Crystal & Space group & System & Method & Remark & Result \\
\hline
Ag2CuAl4 & R3m, no. 160 & biaxially strained by -2% in the (0001) plane & HSE06 & doubtful & density of states within about 0.2 eV of the Fermi level 0.245 states/eV per atom \\
ScAgCu4 & F-43m, no. 216 & - & HLE17 & - & density of states within about 0.2 eV of the Fermi level 0.606 states/eV per atom \\
Ba2Li6In & P-3m1, no. 164 & +3% axial strain along [0001] at fixed cross-section & HSE06 & doubtful: the k-mesh, or the interpolation on it, may be too coarse & density of states within about 0.2 eV of the Fermi level 0.417 states/eV per atom; energy relative to the unstrained cell 1.373 meV/atom; uniaxial stress, positive in tension 0.632 GPa \\
Zr6RuRh & I4/mmm & -3.6% biaxial strain in the (001) plane & OFR2 & - & density of states within about 0.2 eV of the Fermi level 1.034 states/eV per atom \\
Sc3VRu4 & R-3m, no. 166 & - & OFR2 & - & density of states within about 0.2 eV of the Fermi level 0.588 states/eV per atom \\
CaLaGaGe & Amm2 & - & HSE06 & - & density of states within about 0.2 eV of the Fermi level 0.329 states/eV per atom; mean Fermi velocity 4.184 10⁵ m/s; shear modulus (Hill average) 37.48 GPa; Young's modulus (Hill average) 91.45 GPa; Poisson's ratio (Hill average) 0.220; longitudinal speed of sound in a polycrystal 4.567 km/s \\
YLu2Au3 & P4/mmm, no. 123 & same cell size and shape as YSc2Au3 & optB88-vdW & - & density of states within about 0.2 eV of the Fermi level 0.504 states/eV per atom \\
Au3AsS4 & I-42m, no. 121 & - & LAK & - & density of states within about 0.2 eV of the Fermi level 0.076 states/eV per atom \\
CrCo2 & Cmcm, no. 63 & biaxially strained by -2% in the (001) plane & HSE06 & - & density of states within about 0.2 eV of the Fermi level 0.596 states/eV per atom; energy relative to the unstrained cell 16.96 meV/atom; mean in-plane stress, positive in tension -14.35 GPa \\
V5Ru3 & P4/mmm, no. 123 & +2.25% biaxial strain in (001), no Poisson relaxation & LDA & - & density of states within about 0.2 eV of the Fermi level 1.181 states/eV per atom \\
NiAgBi4 & P4/mmm, no. 123 & same cell size and shape as NiAgIn4 & WC & - & density of states within about 0.2 eV of the Fermi level 0.322 states/eV per atom \\
Sc3HfAg4 & P4/mmm, no. 123 & - & optPBE-vdW & - & density of states within about 0.2 eV of the Fermi level 1.057 states/eV per atom \\
RbTiBr3 & P63/mmc & -2.4% biaxial strain in the (11-20) plane, other dimensions held & r²SCAN & - & density of states within about 0.2 eV of the Fermi level 0.429 states/eV per atom \\
EuCu2Si2 & I4/mmm, no. 139 & at 16 gigapascals & PBEsol+SOC & - & density of states within about 0.2 eV of the Fermi level 1.148 states/eV per atom; largest spin moment on one atom 6.295 μB; largest orbital moment on one atom, in size 0.564 μB \\
ZrAgZn6 & P4/mmm, no. 123 & - & WC & - & density of states within about 0.2 eV of the Fermi level 0.295 states/eV per atom \\
Ga2B2N3P & R3m, no. 160 & same cell size and shape as In2B2N3P & rev-vdW-DF2 & - & density of states within about 0.2 eV of the Fermi level 0.146 states/eV per atom \\
Ti2InN & P6_3/mmc, no. 194 & biaxially strained by +1.5% in the (0001) plane & LDA & - & density of states within about 0.2 eV of the Fermi level 0.626 states/eV per atom \\
hcp Sn & P63/mmc & - & r²SCAN & - & density of states within about 0.2 eV of the Fermi level 0.491 states/eV per atom; mean Fermi velocity 13.00 10⁵ m/s \\
sudovikovite (PtSe2) & - & uniaxially strained by -0.5% along [11-20] & HSE06+D3(BJ) & - & density of states within about 0.2 eV of the Fermi level 0.062 states/eV per atom \\
Ba2TiNbO6 & P4/mmm, no. 123 & +2.25% [100]/[001] shear strain & PBEsol & - & density of states within about 0.2 eV of the Fermi level 0.205 states/eV per atom; energy relative to the unstrained cell 2.107 meV/atom; shear stress 2.298 GPa \\
Hf4MnCu & P4/mmm, no. 123 & - & HSE06 & doubtful: the run may have ended in a false, metastable or unconverged electronic or spin state & density of states within about 0.2 eV of the Fermi level 0.529 states/eV per atom; largest spin moment on one atom 0.027 μB \\
HgInAs & C2/m, no. 12 & +2.4% axial strain along [001] at fixed cross-section & LDA & - & density of states within about 0.2 eV of the Fermi level 0.305 states/eV per atom \\
CaNiO2 & P4/mmm & at 8 GPa & PBEsol+SOC & - & density of states within about 0.2 eV of the Fermi level 0.589 states/eV per atom; largest orbital moment on one atom, in size 0.047 μB \\
LiNbPt2 & P4/mmm, no. 123 & +2% biaxial strain in (001), no Poisson relaxation & r²SCAN & - & density of states within about 0.2 eV of the Fermi level 0.597 states/eV per atom; mean Fermi velocity 5.429 10⁵ m/s; mean in-plane stress, positive in tension 6.283 GPa \\